First-principles data

[r2SCAN] AgAuCuSn(112̄0) (P3m1), 4.2-Å-thick slab (remark: doubtful: it includes the strain energy of another functional's geometry): surface energy σ = 0.78 J/m^2
[PET-OMAD-S (machine-learned potential)] LiAg₂(0001) (P3̄m1), 13.7-Å-thick slab: surface energy σ = 0.73 J/m^2
[PBE] PtTe(112̄0) (R3̄m), 7.9-Å-thick slab: surface energy σ = 0.73 J/m^2
[r2SCAN+rVV10] WC-type niobium mononitride(112̄0) (P6̄m2), 14.6-Å-thick slab: surface energy σ = 3.54 J/m^2